Computed values

* amorphous Al2O3 bearing 7.2 OH per nm², with adsorbed Si2Cl6, coverage 0.90 per nm², intact: r2SCAN+rVV10 (remark: one small patch, and a learned potential made the glass; the surface is metastable, as it has a lower form; a bond of the surface opens) closest bonding distance of adsorbate Si to surface O 1.74 Å, shortest H···Cl hydrogen-bond distance (surface O-H donor) 2.56 Å, largest Δd(Si-Cl) on adsorption 0.199 Å, largest Δd(Si-Si) on adsorption 0.040 Å